Simulation summary

bare (0001) face of ruthenium, reaction SiH(NMe2)3 → Si(NMe2)3* + H* (SiH(NMe2)3 = tris(dimethylamino)silane) at a full inhibitor layer of butanethiol (bound by BuSH → C4H9S* + ½ H2; 5.7 per nm²), less one molecule per cell,, 1.57 nm² surface unit cell
functional: r2SCAN+rVV10
QTAIM charge of the reacting Ru atom at the transition state: 0.07 e
QTAIM charge of the reacting Si atom at the transition state: 2.99 e
QTAIM charge of the reacting H atom at the transition state: -0.63 e